DFT (PBEsol) run on β-MoGe2 (I4/mmm), +1% biaxial strain in the (001) plane finished: minimum optical phonon frequency ω_min at the Γ point (imaginary modes negative) = 185.3 cm⁻¹
SevenNet-0 (machine-learned potential) run on Li2Pt4BiAsO8 (P4mm) finished: elastic stiffness constant C44 = 30.88 GPa, Poisson's ratio ν_H in the Hill approximation = 0.357, polycrystalline longitudinal elastic wave velocity v_l = 3.335 km/s, transverse acoustic velocity v_T in polycrystalline form = 1.572 km/s, Θ_D (elastic) = 222.7 K
PET-OMat-S (machine-learned potential) run on GeSi11 (C222) finished: shear modulus (VRH average) = 42.10 GPa, polycrystalline Young's modulus (Hill) = 110.4 GPa, Poisson's ratio ν_H in the Hill approximation = 0.311, polycrystalline longitudinal elastic wave velocity v_l = 6.738 km/s, transverse acoustic velocity v_T in polycrystalline form = 3.529 km/s, Θ_D (elastic) = 470.1 K
DFT (PBE) run on orthorhombic ZnGeN2 (Pna21), -1.5% biaxial strain in the (001) plane finished: m_e* = 0.19 m_0
SevenNet-0 (machine-learned potential) run on lanthanum scandium aluminum oxide (La2ScAlO6) (C2/m) (remark: without LO-TO splitting) finished: maximum zone-center phonon frequency (no LO-TO splitting) = 686 cm⁻¹
PBE+D3 run on In3SbBi2 (Pmm2), under biaxial strain of +1% in the (001) plane finished: atomic volume = 31 Å³/atom
DFT (PBE) run on TiGeN2O (Cc), +0.75% shear strain between [001] and [100] finished: hole conductivity effective mass (directional harmonic mean) = 1.984 m_0, E_strained − E_unstrained = 0.065 meV atom⁻¹, shear stress = 0.184 GPa
WC run on intermetallic AuBi3 (P4/mmm) finished: atomic volume = 31 Å³/atom